Computed values

Q: What does PET-OMat-S (machine-learned potential) give for MnCo3Al2 (P-3m1, no. 164)?
A: The stiffness matrix element C44 is 89.98 GPa, the isotropic Poisson ratio (VRH) is 0.262, the vL (polycrystal) is 6.813 km/s, the transverse wave speed cT in a polycrystalline solid is 3.868 km/s and the θD from the mean sound velocity is 566.2 K.

Task: estimate the PET-OMat-S (machine-learned potential) result for ZrScTi2Ni8Zn4 (I4/mmm, no. 139).
Answer: stiffness matrix element C44 71.91 GPa and isotropic Poisson ratio (VRH) 0.379

Task: estimate the MACE-MPA-0 (machine-learned potential) result for Ca2Cr2O5 (P4/mmm, no. 123) (remark: not the ground state).
Answer: stiffness matrix element C44 36.05 GPa, isotropic Poisson ratio (VRH) 0.334, vL (polycrystal) 7.043 km/s, transverse wave speed cT in a polycrystalline solid 3.519 km/s and θD from the mean sound velocity 507.6 K

Task: estimate the MACE-MPA-0 (machine-learned potential) result for AuInSnTe4 (I-4).
Answer: stiffness matrix element C44 15.24 GPa, isotropic Poisson ratio (VRH) 0.303, vL (polycrystal) 2.486 km/s, transverse wave speed cT in a polycrystalline solid 1.321 km/s and θD from the mean sound velocity 133.8 K

Task: estimate the PET-MAD-S 1.6 (machine-learned potential) result for In5CuSe6S2 (R3m, no. 160).
Answer: stiffness matrix element C44 21.61 GPa, isotropic Poisson ratio (VRH) 0.334, vL (polycrystal) 4.069 km/s, transverse wave speed cT in a polycrystalline solid 2.031 km/s and θD from the mean sound velocity 233.4 K

Q: What does PET-OMat-S (machine-learned potential) give for TaCo4Ga3 (I4/mmm, no. 139)?
A: The stiffness matrix element C44 is 99.70 GPa, the isotropic Poisson ratio (VRH) is 0.311, the vL (polycrystal) is 5.094 km/s, the transverse wave speed cT in a polycrystalline solid is 2.665 km/s and the θD from the mean sound velocity is 381.0 K.

Task: estimate the Stillinger-Weber (force field) result for ordered Cd0.125Hg0.375Zn0.5Se (P3m1, no. 156).
Answer: stiffness matrix element C44 19.34 GPa, isotropic Poisson ratio (VRH) 0.319, vL (polycrystal) 3.732 km/s, transverse wave speed cT in a polycrystalline solid 1.925 km/s and θD from the mean sound velocity 218.7 K

Q: What does PET-OMat-S (machine-learned potential) give for TiNb2Si2 (P4/mbm, no. 127)?
A: The stiffness matrix element C44 is 127.8 GPa, the isotropic Poisson ratio (VRH) is 0.236, the vL (polycrystal) is 7.265 km/s, the transverse wave speed cT in a polycrystalline solid is 4.271 km/s and the θD from the mean sound velocity is 562.1 K.

Task: estimate the PET-OMat-S+D3(BJ) (machine-learned potential) result for BiAsSe2Te (R-3m, no. 166).
Answer: stiffness matrix element C44 25.45 GPa and isotropic Poisson ratio (VRH) 0.233

Task: estimate the PET-OMat-S (machine-learned potential) result for MoNi2Ga (P4/mmm).
Answer: stiffness matrix element C44 120.2 GPa, isotropic Poisson ratio (VRH) 0.318, vL (polycrystal) 5.648 km/s, transverse wave speed cT in a polycrystalline solid 2.918 km/s and θD from the mean sound velocity 417.2 K

Q: What does SevenNet-l3i5 (machine-learned potential) give for Na2TlPS4 (I-42m, no. 121) (remark: doubtful: the cell is unstable against strain in DFT)?
A: The stiffness matrix element C44 is 6.82 GPa, the isotropic Poisson ratio (VRH) is 0.403, the vL (polycrystal) is 2.980 km/s, the transverse wave speed cT in a polycrystalline solid is 1.203 km/s and the θD from the mean sound velocity is 137.4 K.

Task: estimate the MACE-MPA-0 (machine-learned potential) result for Co3Pt (I4/mmm, no. 139).
Answer: stiffness matrix element C44 138.8 GPa, isotropic Poisson ratio (VRH) 0.280, vL (polycrystal) 5.450 km/s, transverse wave speed cT in a polycrystalline solid 3.015 km/s and θD from the mean sound velocity 433.6 K

Task: estimate the SevenNet-0 (machine-learned potential) result for ordered MnCo2Si0.5Ge0.5 (P4/mmm, no. 123).
Answer: stiffness matrix element C44 80.81 GPa, isotropic Poisson ratio (VRH) 0.403, vL (polycrystal) 5.499 km/s, transverse wave speed cT in a polycrystalline solid 2.215 km/s and θD from the mean sound velocity 331.4 K

Q: What does BLYP give for AgTaO3 (Pm-3m, no. 221)?
A: The stiffness matrix element C44 is 64.71 GPa, the isotropic Poisson ratio (VRH) is 0.301, the vL (polycrystal) is 6.077 km/s, the transverse wave speed cT in a polycrystalline solid is 3.242 km/s and the θD from the mean sound velocity is 457.8 K.

Q: What does PET-OMat-S (machine-learned potential) give for LaFe2C2 (I4/mmm)?
A: The stiffness matrix element C44 is 50.91 GPa, the isotropic Poisson ratio (VRH) is 0.298, the vL (polycrystal) is 5.614 km/s, the transverse wave speed cT in a polycrystalline solid is 3.010 km/s and the θD from the mean sound velocity is 432.6 K.

Task: estimate the HSE03 result for Sc4Ag2ZnAl (R-3m, no. 166) (remark: doubtful: differences from other cells or methods may come from unequal k-meshes, smearings or other settings).
Answer: stiffness matrix element C44 31.77 GPa

Q: What does rigid-ion Morse (force field) give for Ba4CaO5 (I4/m)?
A: The stiffness matrix element C44 is 19.68 GPa, the isotropic Poisson ratio (VRH) is 0.278, the vL (polycrystal) is 4.300 km/s, the transverse wave speed cT in a polycrystalline solid is 2.383 km/s and the θD from the mean sound velocity is 294.8 K.

Q: What does PET-OMat-S (machine-learned potential) give for Lu2C (P-3m1) (on the lattice of Sc2C)?
A: The stiffness matrix element C44 is 12.57 GPa and the isotropic Poisson ratio (VRH) is 0.364.

Q: What does MACE-MPA-0 (machine-learned potential) give for Sn7S2Se2Te3 (R-3m, no. 166)?
A: The stiffness matrix element C44 is 32.77 GPa, the isotropic Poisson ratio (VRH) is 0.303, the vL (polycrystal) is 3.480 km/s, the transverse wave speed cT in a polycrystalline solid is 1.850 km/s and the θD from the mean sound velocity is 200.4 K.

Task: estimate the SevenNet-l3i5 (machine-learned potential) result for BaCuPS4 (I-4, no. 82).
Answer: stiffness matrix element C44 5.86 GPa, isotropic Poisson ratio (VRH) 0.405, vL (polycrystal) 3.573 km/s, transverse wave speed cT in a polycrystalline solid 1.425 km/s and θD from the mean sound velocity 160.6 K

Q: What does SevenNet-0 (machine-learned potential) give for MoTi2NbN4 (R3m, no. 160)?
A: The stiffness matrix element C44 is 105.2 GPa, the isotropic Poisson ratio (VRH) is 0.367, the vL (polycrystal) is 7.096 km/s, the transverse wave speed cT in a polycrystalline solid is 3.254 km/s and the θD from the mean sound velocity is 503.8 K.

Task: estimate the PET-OMat-S (machine-learned potential) result for LaAu2AgGa2 (P-3m1, no. 164).
Answer: stiffness matrix element C44 25.78 GPa, isotropic Poisson ratio (VRH) 0.350, vL (polycrystal) 3.392 km/s, transverse wave speed cT in a polycrystalline solid 1.628 km/s and θD from the mean sound velocity 197.7 K

Q: What does PET-MAD-S 1.6 (machine-learned potential) give for Mg3NbAu4 (P4/mmm)?
A: The stiffness matrix element C44 is 64.20 GPa, the isotropic Poisson ratio (VRH) is 0.348, the vL (polycrystal) is 3.462 km/s, the transverse wave speed cT in a polycrystalline solid is 1.670 km/s and the θD from the mean sound velocity is 215.5 K.

Q: What does PET-OMAD-S (machine-learned potential) give for Zr3TaSn2 (P-3m1)?
A: The stiffness matrix element C44 is 23.40 GPa, the isotropic Poisson ratio (VRH) is 0.375, the vL (polycrystal) is 4.229 km/s, the transverse wave speed cT in a polycrystalline solid is 1.891 km/s and the θD from the mean sound velocity is 231.6 K.